First-principles data

isolated Co atom dissolved in a-SiOC (9% C, no H), Fermi level in the centre of the gap; HSE06 on r²SCAN geometries (remark: not checked against measurements; the glass is a bond-switching model); most stable charge state 0.00 e
extra cadmium atom in porous organosilicate glass (SiCOH) with a 2:3 methyl-to-Si ratio, Fermi level in the centre of the gap; HSE06 on r²SCAN geometries (remark: not checked against measurements; the glass is a bond-switching model; no lower charge was tried); most stable charge state 0.00 e
gallium arsenide (GaAs) [F-43m, cubic], Be-on-Ga substitution at the As-core perfect 60° dislocation, Burgers vector 1/2⟨110⟩, line along ⟨110⟩, glide plane (111), core structure: glide set, with a 5/7 ring and a single period, one defect per 16.0 Å of line; HSE06 on r²SCAN geometries (remark: not checked against measurements); most stable charge state (at the core, Fermi level at mid-gap) -1 e; most stable charge state (in the bulk, Fermi level at mid-gap) -1 e
one W interstitial in FSG (SiOF) with 7% F, Fermi level in the centre of the gap; PBEsol on r²SCAN geometries (remark: not checked against measurements; the glass is a bond-switching model; no lower charge was tried; this method may prefer other sites); most stable charge state 0.00 e
an extra Ir atom in amorphous WO3, Fermi level at mid-gap; r²SCAN+rVV10 on r²SCAN geometries (remark: not checked against measurements; a learned potential made the glass); most stable charge state 3 e
one extra Co atom in phosphosilicate glass whose P:Si atomic ratio is 1:8, Fermi level in the centre of the gap; HSE06 on r²SCAN geometries (remark: not checked against measurements; the glass is a bond-switching model); most stable charge state 1 e